{"compound": "Mo(110), with half a layer of O in threefold hollows (2×1)", "system": "etch step *Mo + *OH + HCl(g) → *Mo-Cl + H2O(g) (HCl turning OH into H2O; once the site has reacted with 1 HCl), 1.12 nm² cell", "method": "r2SCAN+rVV10", "molybdenum-chlorine distance in the transition-state geometry, for the bond that forms [Å]": 3.24, "oxygen-hydrogen distance in the transition-state geometry, for the bond that forms [Å]": 1.86, "chlorine-hydrogen distance in the transition-state geometry, for the bond that breaks [Å]": 1.31, "length of the shortest of 3 scissile O-Mo bonds in the transition-state geometry [Å]": 2.14, "O–Mo separation at the saddle point (longest of 3 bonds broken in the reaction) [Å]": 2.53, "lower bound on the imaginary frequency of the transition state [cm^-1]": 73}
{"compound": "clean (110) surface of tungsten", "system": "reaction MoCl5 → MoCl4* + Cl*, 1.13 nm² cell", "method": "r2SCAN+rVV10", "Mo–Cl separation at the saddle point for the bond that breaks [Å]": 2.69, "lower bound on the imaginary frequency of the transition state [cm^-1]": 71, "ZPE(TS) − ZPE(separated reactants) [eV]": 0.00}
{"compound": "disordered RuO2 on Ru(0001) with an OH density of 3.8 nm⁻² (ruthenium native-oxide model)", "system": "reaction MoOCl4 → MoOCl3* + Cl*, 1.57 nm² cell", "method": "r2SCAN+rVV10", "remark": "a structure isn't fully relaxed; one patch of a glass that a learned potential made", "Mo–Cl separation at the saddle point for the bond that breaks [Å]": 3.23, "lower bound on the imaginary frequency of the transition state [cm^-1]": 25}